First-principles data

r2SCAN+rVV10 run on HfO2 (polar orthorhombic Pca2₁) doped with Ba on 6.25% of the cation sublattice and charge-balanced by vacancies on 3.12% of O sites, biaxially strained (+2%) (001) film, single Hf30Ba2O62 SQS, coherent polarization reversal, O-crossing path through Pbcm (cation planes traversed) (remark: not checked against measurements) finished: switching barrier = 145.2 meV per formula unit, energy of the reversed state relative to the start, with the dopants left in place = 0.0 meV per formula unit, spontaneous polarization (half the charge switched along c) = 65.1 μC/cm²
DFT (r2SCAN) run on Ce-doped polar orthorhombic HfO2 (Pca2₁) with Ce on 12.5% of cation sites, biaxially strained (+2%) (001) film, single Hf28Ce4O64 SQS, coherent polarization reversal, O-crossing path through Pbcm (cation planes traversed) (remark: not checked against measurements) finished: switching barrier = 186.6 meV per formula unit, energy of the reversed state relative to the start, with the dopants left in place = -0.2 meV per formula unit, spontaneous polarization (half the charge switched along c) = 76.0 μC/cm²
DFT (r2SCAN) run on wurtzite AlN with Be on 12.5% of the cation sites and Ti on 12.5% of the cation sites, stress-free, one quasi-random Al36Be6Ti6N48 cell, lowest unconstrained path found for polarization reversal in 48 formula units (remark: not checked against measurements) finished: switching barrier = 64.0 meV per formula unit
HSE06 on r2SCAN+rVV10 geometries run on polar orthorhombic HfO2 doped with 6.25% La (cation-site basis) with both compensating (1.56%) and uncompensated (1.56%) vacancies on the O sites, stress-free boundary conditions, one quasirandom Hf30La2O62 simulation cell, whole-cell polarization switching that swaps polar and spacer layers (remark: not checked against measurements; an electronic state is unsure) finished: switching barrier = 71.4 meV per formula unit
HSE06 on r2SCAN+rVV10 geometries run on Hf0.5Zr0.5O2 (polar orthorhombic Pca2₁) doped with Sr on 3.12% of the cation sublattice and charge-balanced by vacancies on 1.56% of O sites, biaxially strained (-1%) (111) film, single Zr16Hf15SrO63 SQS, coherent polarization reversal, O-crossing path through Pbcm (cation planes traversed) (remark: not checked against measurements) finished: switching barrier = 168.3 meV per formula unit
HSE06 on r2SCAN+rVV10 geometries run on polar Pca2₁ phase of ZrO2 with 6.25 cat.% Mg and 6.25 cat.% Mo, zero external stress, single Zr28Mg2Mo2O64 SQS cell, concerted ferroelectric switching by O migration across the cation layers via Pbcm (remark: not checked against measurements) finished: switching barrier = 141.5 meV per formula unit
r2SCAN+rVV10 run on Zn-Hf co-doped wurtzite AlN with 16.7% Zn and 16.7% Hf on the cation sites, film orientation (0001), -2% biaxial strain, single quasi-random Al32Zn8Hf8N48 supercell, lowest unconstrained path located for switching 48 formula units (remark: not checked against measurements) finished: switching barrier = 73.2 meV per formula unit
HSE06 on r2SCAN+rVV10 geometries run on vacancy-compensated HfO2:Sr (space group Pca21, 6.25 at.% Sr on a cation basis, 3.12% of O sites empty, dopants filling neighboring cation planes ⊥ c in turn), unclamped Hf30Sr2O62 supercell, homogeneous polarization inversion via centrosymmetric Pbcm, O shifting across the cation planes (remark: not checked against measurements) finished: switching barrier = 183.6 meV per formula unit
r2SCAN+rVV10 run on Hf0.5Zr0.5O2 (polar orthorhombic Pca2₁) doped with Sr on 6.25% of the cation sublattice and charge-balanced by vacancies on 3.12% of O sites, +2% biaxially strained (111) film, disorder represented by a single Hf15Zr15Sr2O62 SQS, concerted polarization flip, polar and spacer layers exchanging roles (remark: not checked against measurements) finished: switching barrier = 35.8 meV per formula unit, energy of the reversed state relative to the start, with the dopants left in place = 32.7 meV per formula unit, spontaneous polarization (half the charge switched along c) = 34.5 μC/cm², spontaneous polarization (normal to the film) = 19.5 μC/cm²
DFT (LDA) run on ZrO2 (polar orthorhombic Pca2₁) doped with Ba on 6.25% of the cation sublattice and charge-balanced by vacancies on 3.12% of O sites, film orientation (111), +2% biaxial strain, single quasi-random Zr30Ba2O62 supercell, lowest unconstrained path located for switching 32 formula units (remark: not checked against measurements; the polar phase is strongly distorted) finished: switching barrier = 41.5 meV per formula unit
DFT (LDA) run on ZrO2 (Pca2₁), (011) film, +2% biaxial strain, homogeneous switching via Pbcm with O crossing the cation planes (remark: not checked against measurements) finished: switching barrier = 132.3 meV per formula unit, spontaneous polarization (half the charge switched along c) = 68.2 μC/cm²
r2SCAN+rVV10 run on ZrO2 (polar orthorhombic Pca2₁) doped with Er on 6.25% of the cation sublattice and charge-balanced by vacancies on 1.56% of O sites, -2% biaxially strained (111) film, disorder represented by a single Zr30Er2O63 SQS, concerted polarization flip, polar and spacer layers exchanging roles (remark: not checked against measurements) finished: switching barrier = 32.3 meV per formula unit, energy of the reversed state relative to the start, with the dopants left in place = 17.7 meV per formula unit, spontaneous polarization (half the charge switched along c) = 52.5 μC/cm², spontaneous polarization (normal to the film) = 31.3 μC/cm²
DFT (LDA) run on HfO2 (polar orthorhombic Pca2₁) doped with Gd on 12.5% of the cation sublattice and charge-balanced by vacancies on 3.12% of O sites, biaxially strained (-2%) (111) film, single Hf28Gd4O62 SQS, coherent polarization reversal, O-crossing path through Pbcm (cation planes traversed) (remark: not checked against measurements) finished: switching barrier = 177.0 meV per formula unit, energy of the reversed state relative to the start, with the dopants left in place = 25.7 meV per formula unit, spontaneous polarization (half the charge switched along c) = 73.1 μC/cm²
DFT (PBEsol) run on polar orthorhombic Hf0.5Zr0.5O2 doped with 6.25% La (cation-site basis) with both compensating (1.56%) and uncompensated (1.56%) vacancies on the O sites, σ = 0, Hf15Zr15La2O62 SQS (one configuration), homogeneous P reversal through P4_2/nmc (remark: not checked against measurements; an electronic state is unsure) finished: switching barrier = 60.3 meV per formula unit, energy of the reversed state relative to the start, with the dopants left in place = 44.5 meV per formula unit
DFT (PBEsol) run on wurtzite AlN with Be on 12.5% of the cation sites and Zr on 12.5% of the cation sites, stress-free, one quasi-random Al36Be6Zr6N48 cell, lowest unconstrained path found for polarization reversal in 48 formula units (remark: not checked against measurements) finished: switching barrier = 56.4 meV per formula unit
DFT (r2SCAN) run on Hf0.5Zr0.5O2 (polar orthorhombic Pca2₁) doped with Mg on 3.12% of the cation sublattice and charge-balanced by vacancies on 1.56% of O sites, uniform switching through the tetragonal structure, (001) film, ε_biax = +1%, one quasirandom Zr16Hf15MgO63 cell (remark: not checked against measurements) finished: switching barrier = 50.0 meV per formula unit, energy of the reversed state relative to the start, with the dopants left in place = 10.1 meV per formula unit, spontaneous polarization (half the charge switched along c) = 44.3 μC/cm²
r2SCAN+rVV10 run on polar Pca2₁ phase of ZrO2 with 6.25 cat.% Sr and 12.5 cat.% Ta, σ = 0, Zr26Ta4Sr2O64 SQS (one configuration), homogeneous P reversal through P4_2/nmc (remark: not checked against measurements; probably an upper bound; the tetragonal structure is distorted) finished: switching barrier = 28.8 meV per formula unit
DFT (LDA) run on La-doped ferroelectric orthorhombic HfO2 (Pca2_1, 12.5% of cation sites) with charge-compensating vacancies on 3.12% of the O sites and the dopants successively filling adjacent cation planes perpendicular to the a axis, unclamped Hf28La4O62 supercell, homogeneous polarization inversion via centrosymmetric Pbcm, O shifting across the cation planes (remark: not checked against measurements; includes an atom's hop to another site) finished: switching barrier = 171.6 meV per formula unit, energy of the reversed state relative to the start, with the dopants left in place = 0.0 meV per formula unit, spontaneous polarization (half the charge switched along c) = 62.9 μC/cm²
DFT (LDA) run on Ca-Hf co-doped wurtzite AlN with 16.7% Ca and 16.7% Hf on the cation sites, film orientation (0001), biaxial strain -2%, one Al32Ca8Hf8N48 SQS, switching path: uniform, via layered hexagonal (remark: not checked against measurements) finished: switching barrier = 398.3 meV per formula unit, energy of the reversed state relative to the start, with the dopants left in place = -15.3 meV per formula unit, spontaneous polarization (half the charge switched along c) = 124.7 μC/cm²
r2SCAN+rVV10 run on Ti-doped polar orthorhombic HfO2 (Pca2₁) with Ti on 12.5% of cation sites, uniform switching through the tetragonal structure, (001) film, ε_biax = 0%, one quasirandom Hf28Ti4O64 cell (remark: not checked against measurements) finished: switching barrier = 63.3 meV per formula unit, energy of the reversed state relative to the start, with the dopants left in place = 2.5 meV per formula unit, spontaneous polarization (half the charge switched along c) = 54.4 μC/cm²
r2SCAN+rVV10 run on Mg-Si co-doped wurtzite GaN with 8.33% Mg and 8.33% Si on the cation sites, film orientation (0001), biaxial strain -2%, one Ga40Mg4Si4N48 SQS, switching path: uniform, via layered hexagonal (remark: not checked against measurements) finished: switching barrier = 652.7 meV per formula unit, energy of the reversed state relative to the start, with the dopants left in place = 2.2 meV per formula unit, spontaneous polarization (half the charge switched along c) = 143.4 μC/cm²
HSE06 on r2SCAN+rVV10 geometries run on Hf0.5Zr0.5O2 in the polar orthorhombic phase (space group Pca2_1, No. 29) with uncompensated V_O on 3.12% of O sites, 0% biaxially strained (111) film, disorder represented by a single Hf16Zr16O62 SQS, concerted polarization flip, polar and spacer layers exchanging roles (remark: not checked against measurements) finished: switching barrier = 61.0 meV per formula unit
HSE06 on r2SCAN+rVV10 geometries run on wurtzite AlN with Ga on 12.5% of the cation sites and Gd on 12.5% of the cation sites, stress-free, one quasi-random Al36Ga6Gd6N48 cell, uniform polarization reversal through the layered hexagonal structure (remark: not checked against measurements) finished: switching barrier = 263.4 meV per formula unit
DFT (PBEsol) run on polar orthorhombic (Pca21) Hf0.5Zr0.5O2 with Y on 12.5% of the cation sites and F on 6.25% of the anion sites, zero external stress, single Hf14Zr14Y4O60F4 SQS cell, concerted ferroelectric switching by O migration across the cation layers via Pbcm (remark: not checked against measurements) finished: switching barrier = 144.6 meV per formula unit, energy of the reversed state relative to the start, with the dopants left in place = 6.1 meV per formula unit, spontaneous polarization (half the charge switched along c) = 63.9 μC/cm²
r2SCAN+rVV10 run on ZrO2 (polar orthorhombic Pca2₁) doped with La on 6.25% of the cation sublattice and charge-balanced by vacancies on 1.56% of O sites, film orientation (111), +2% biaxial strain, single quasi-random Zr30La2O63 supercell, lowest unconstrained path located for switching 32 formula units (remark: not checked against measurements) finished: switching barrier = 32.4 meV per formula unit
r2SCAN+rVV10 run on Ca-Hf co-doped wurtzite Al0.67Sc0.33N with 8.33% Ca and 8.33% Hf on the cation sites, zero external stress, single Al24Sc16Hf4Ca4N48 SQS cell, concerted ferroelectric switching via layered hexagonal geometry (remark: not checked against measurements) finished: switching barrier = 52.7 meV per formula unit, energy of the reversed state relative to the start, with the dopants left in place = 10.4 meV per formula unit, spontaneous polarization (half the charge switched along c) = 89.5 μC/cm²
r2SCAN+rVV10 run on polar Pca2₁ phase of Hf0.5Zr0.5O2 with 6.25 cat.% Sr and 6.25 cat.% W, cell relaxed to zero stress, single Hf14Zr14Sr2W2O64 SQS, lowest-energy polarization inversion path found with no imposed uniformity, 32 f.u. (remark: not checked against measurements) finished: switching barrier = 13.0 meV per formula unit
r2SCAN+rVV10 run on wurtzite AlN with Mg on 6.25% of the cation sites and W on 2.08% of the cation sites, stress-free, one quasi-random Al44Mg3WN48 cell, lowest unconstrained path found for polarization reversal in 48 formula units (remark: not checked against measurements) finished: switching barrier = 76.9 meV per formula unit
HSE06 on r2SCAN+rVV10 geometries run on Zr-doped wurtzite AlN with Zr on 6.25% of cation sites and charge-compensating vacancies on 2.08% of cation sites, film orientation (0001), biaxial strain -3%, one Al44Zr3N48 SQS, switching path: uniform, via layered hexagonal (remark: not checked against measurements) finished: switching barrier = 544.6 meV per formula unit
HSE06 on r2SCAN+rVV10 geometries run on HfO2 (polar orthorhombic Pca2₁) doped with Y on 6.25% of the cation sublattice and charge-balanced by vacancies on 1.56% of O sites, +2% biaxially strained (111) film, disorder represented by a single Hf30Y2O63 SQS, concerted polarization flip, polar and spacer layers exchanging roles (remark: not checked against measurements; may be too low, as this method's own top may lie elsewhere; another path to the same state is lower) finished: switching barrier = 40.3 meV per formula unit
DFT (PBEsol) run on ZrO2 (polar orthorhombic Pca2₁) doped with Zn on 3.12% of the cation sublattice and charge-balanced by vacancies on 1.56% of O sites, uniform switching through the tetragonal structure, (111) film, ε_biax = 0%, one quasirandom Zr31ZnO63 cell (remark: not checked against measurements) finished: switching barrier = 29.0 meV per formula unit, energy of the reversed state relative to the start, with the dopants left in place = 7.4 meV per formula unit, spontaneous polarization (half the charge switched along c) = 49.5 μC/cm²
r2SCAN+rVV10 run on polar orthorhombic (Pca21) Hf0.5Zr0.5O2 with Y on 12.5% of the cation sites and compensating vacancies on 3.12% of the O sites, (001) film at +2% biaxial strain, one quasi-random Hf14Zr14Y4O62 cell, uniform polarization reversal with the polar and spacer layers swapping roles (remark: not checked against measurements) finished: switching barrier = 32.5 meV per formula unit, energy of the reversed state relative to the start, with the dopants left in place = 27.2 meV per formula unit, spontaneous polarization (half the charge switched along c) = 34.2 μC/cm²